## Pd$_7$Cd intermetallic (space group Fm$\bar{3}$m), -2.4% biaxial strain in the (110) plane
HISS results
theoretical band gap: 0.0 eV

## Nb$_3$Sn$_2$ intermetallic (space group P4/mbm)
TASK results
theoretical band gap: 0.0 eV
measured: Nb3Sn2 (orthorhombic): band gap 0 eV (a metal, no gap)

## HfSn$_4$S$_4$Se$_6$ (space group P3m1)
rMGGAC results
theoretical band gap: 1.1 eV

## Hg$_2$MnPN$_4$ (space group Fmm2)
WC results
theoretical band gap: 0.0 eV